First-principles data

Formula, Symmetry, Method, Bare intraband plasma frequency ħω_p [eV], Minimum unscreened plasma energy over polarizations [eV], ħω of the lowest plasmon [eV], Total solar absorptance of an opaque surface [%], Visible light transmittance of a 10 nm film [%], Width of the photon-energy range with hyperbolic dispersion [eV]
Sm₂Mn₃Cu₉P₇, P6̄, r2SCAN, 1.15, 0.83, 17.37, 51, 22, 0.00